Simulation summary

Cd3HgS4 in P3m1, no. 156 ([11-20] axis strained uniaxially by -2%) was studied in MACE-MPA-0+D3(BJ) (machine-learned potential), where its energy relative to the unstrained cell equals 1.109 meV/atom and its uniaxial stress, positive in tension equals -0.726 GPa.
Within DFT (PBE), a freestanding sheet of TiSSe (constrained to the SnSSe lattice) is found to have a mean distance to the nearest neighbour of 2.539 Å, a height between the outermost atoms of 2.697 Å and a mean distance from the Ti site to its 6 nearest neighbours of 2.569 Å.
Within SevenNet-0 (machine-learned potential), Cr2MnAs3 in P-3m1, no. 164 is found to have an energy of formation of -0.26 eV per atom.
Fe2Co3Pt3 in P4mm, no. 99 ([100] axis strained uniaxially by +1%) was studied in PW91, where its net moment equals 1.44 μB per atom.
Within DFT-LDA, In3Ga2P3As2 in Imm2, no. 44 (ε_biax = -1.5% in the (010) plane) is found to have a lattice constant a of 3.986 Å, a lattice constant b of 4.090 Å, a lattice constant c of 28.36 Å, a density of 5.221 g/cm³, a mean distance to the nearest neighbour of 2.433 Å and a shortest distance from As to its first shell of neighbours of 2.414 Å.
Within AM05, NbTi3Si2Ge2 in Pmmm (remark: doubtful: it includes the strain energy of another functional's geometry) is found to have an energy of formation of -0.52 eV per atom.
Fe2Co3Ni3 in P4mm, no. 99 (under uniaxial strain of +1% in the [001] direction, other dimensions fixed) was studied in MACE-MPA-0 (machine-learned potential), where its energy relative to the unstrained cell equals 0.849 meV/atom and its uniaxial stress, positive in tension equals 2.419 GPa.
SnGe3Se8 in P-4, no. 81 was studied in WC, where its hole mass (harmonic mean over directions) equals 0.374 m_e.
Within HSE06@PBE, Sb4Se3Te3 in C2/m, no. 12 ([010], [100] shear strain component = +4.5%) is found to have a computed band gap of 0.00 eV. In experiments on unstrained Sb2Se1.5Te1.5 (alloy), the optical gap is 0.09 eV (optical properties).
SnGeO4 in P21/c, no. 14 (ε_biax = +0.5% in the (001) plane) was studied in HSE06@PBE, where its computed smallest direct gap equals 2.789 eV.
TaNbN2 in Cm, no. 8 was studied in DFT (PBE), where its density equals 11.46 g/cm³, its mean distance to the nearest neighbour equals 2.229 Å, its lattice constant a equals 10.24 Å, its lattice constant b equals 5.782 Å, its lattice constant c equals 5.120 Å and its β of the conventional cell equals 120.0 °.
ErVO4 in I-4m2, no. 119 (constrained to the ErTaO4 lattice) was studied in DFT (r2SCAN), where its density of states within about 0.2 eV of the Fermi level equals 0.924 states/eV per atom, its spin polarisation near the Fermi level equals -96.74 % and its largest spin moment on one atom equals 2.927 μB.
Within r2SCAN+D3(BJ), AlBNP in P-6m2, no. 187 (constrained to the GaBNP lattice) is found to have a hole mass (harmonic mean over directions) of 0.253 m_e.
Within DFT (PBE), Cs2LiGaCl6 in R-3m (on the lattice of Cs2LiScCl6) (remark: doubtful) is found to have a hole mass (harmonic mean over directions) of 2.257 m_e.
Within DFT-LDA, HfCl3 in C2/m, no. 12 is found to have a computed band gap of 0.00 eV.
Within DFT (PBE), CoAuIn2 in Cmmm, no. 65 (remark: doubtful) is found to have a net moment of 0.24 μB per atom.
Ca2N in R-3m was studied in PBE+D3(BJ), where its energy of formation equals -0.84 eV per atom.
Within SevenNet-0 (machine-learned potential), Ni3Si5P in P3m1 is found to have an energy of formation of -0.35 eV per atom.
A freestanding sheet of InS (+1.5% in-plane biaxial strain) was studied in PBE0@PBE, where its computed band gap equals 3.17 eV.
Within DFT (PBEsol), MnTe in Cmc21, no. 36 ([010] axis strained uniaxially by -0.75%) is found to have a net moment of 0.00 μB per atom.
Within DFT (PBE), FeCo2Ni in C2/m, no. 12 is found to have a shortest distance from Ni to its first shell of neighbours of 2.493 Å and a longest distance from Ni to its first shell of neighbours of 2.521 Å.
Mg3ZnO4 in Pm-3m, no. 221 was studied in PBE+D3(BJ), where its bulk modulus equals 161 GPa.
HfW2MoN4 in P-6m2, no. 187 ([0001] axis strained uniaxially by +1.5%) was studied in DFT (PBEsol), where its density of states within about 0.2 eV of the Fermi level equals 0.372 states/eV per atom, its energy relative to the unstrained cell equals 4.034 meV/atom and its uniaxial stress, positive in tension equals 8.874 GPa.
GaInSb2 in P3m1, no. 156 was studied in DFT (PBE), where its volume equals 33.5 Å³ per atom.